Computed values

Crystal; Space group; Functional; Formation enthalpy [eV/atom]; experiment
Y2Mg7S10; C2/m; GGA-PBE; -1.6; -
VSiO3; R3c; r²SCAN+U; -2.4; -
Na3Fe2S4; Cm; r²SCAN+rVV10; -1.0; -
SbSBr; Pnma; optB86b-vdW; -0.5; -
Th2N2Te; I4/mmm; r²SCAN+rVV10; -2.1; -
CrF3; Fd-3m; r²SCAN+U; -3.0; CrF3 (R-3c): formation enthalpy -266 kcal/mol (298 K)
LiCuVF7; C2; r²SCAN+U; -2.7; -
CaMn2O4; Cmcm; r²SCAN+rVV10; -2.5; -
VReCl6; P31m; r²SCAN+U+rVV10; -1.1; -
LuOF; R-3m; r²SCAN+D4; -4.1; -
Al3BC3; P63/m; r²SCAN; 0.0; -
InSbF6; R-3; r²SCAN+rVV10; -2.4; -
NaNi2AlO6; P2/m; r²SCAN+rVV10; -1.8; -
CaB2O4; Ama2; GGA-PBE; -2.7; CaB2O4 (Pbcn): formation enthalpy -2030.9 kJ/mol (single crystal, 298 K)
Li2MgSnSe4; Pc; r²SCAN+rVV10; -1.1; -
CrNiRh; Cmcm; r²SCAN; 0.0; -